{"compound": "α-In2Se3-type single layer of GaInSSe2 whose five atomic planes run Se, Ga, S, In, Se from the bottom up", "system": "reversed form, fourfold metal above, in the cell of the polar form with fourfold metal below", "method": "r2SCAN meta-GGA", "remark": "not checked against measurements", "relative energy (polar phase set to zero) [meV per 5-atom cell]": 606.30, "electrostatic potential step ΔV (upper minus lower vacuum) [V]": 1.209}
{"compound": "an α-In2Se3-type monolayer of AlGaTe3 (Te-Al-Te-Ga-Te from the bottom)", "system": "the polar form is the one with its fourfold metal below, in a form that is polar, but stacked as AbBaC, on the polar form's lattice", "method": "r2SCAN meta-GGA", "remark": "not checked against measurements; the gap closes away from the polar form, so it's sensitive to the k-mesh; the polar form is unstable", "relative energy (polar phase set to zero) [meV per 5-atom cell]": -2.48}